DFT results

ScGaAl2N4 (Cmmm), neutral point defect Al_Ga, 32-atom supercell, referenced to the pure elements
functional: PET-OMat-S (machine-learned potential)
E_f: -2.61 eV